First-principles data

According to r2SCAN+rVV10, the reaction Ti(NMe2)4 → Ti(NMe2)3* + NMe2* (dissociative adsorption) on clean InP(110) (1.47 nm² cell) (remark: the saddle covers only a later part of the step; the saddle may be that of another motion) has a net charge of the reacting In atom from Bader analysis of the transition state of 1.11 e, a net charge of the reacting P atom from Bader analysis of the transition state of -1.09 e, a net charge of the reacting Ti atom from Bader analysis of the transition state of 1.99 e and a net charge of the reacting N atom from Bader analysis of the transition state of -1.17 e.

At the r2SCAN+rVV10 level, the reaction O-InEt2* + O3 → O-InEt(OOOEt)* (oxidant's insertion; following O-H* + InEt3 → O-InEt2* + C2H6; the grafted In is bonded to one O and one OH of the surface) on hydroxylated (101) surface of α-cristobalite SiO2, 4.9 OH nm⁻², all single silanols (1.63 nm² cell) (remark: its electronic state is in doubt) shows a net charge of the reacting In atom from Bader analysis of the transition state of 1.66 e and a net charge of the reacting C atom from Bader analysis of the transition state of -0.07 e.